Calculated properties

We ran PBEsol on one adsorbed gold atom at a step with a triangular microfacet (B type) on the (111) surface of silver and found that its energy at the lower step edge relative to the terrace is -0.625 eV.

When a single Hf adatom at a close-packed step of Mo(110) is calculated with RPBE, the energy at the lower step edge relative to the terrace is -0.930 eV.

When a single Zr adatom at a close-packed step of W(110) is calculated with RPBE, the energy at the lower step edge relative to the terrace is -0.761 eV.

When a single magnesium adatom at an A-type step, with its square microfacet, on Cu(111) is calculated with r²SCAN+rVV10, the energy at the lower step edge relative to the terrace is -0.492 eV.

We ran r²SCAN+rVV10 on a single Ni adatom at an A step (with a square microfacet) of Pt(111) (remark: the slab's magnetism may be an artefact) and found that its energy at the lower step edge relative to the terrace is -0.881 eV.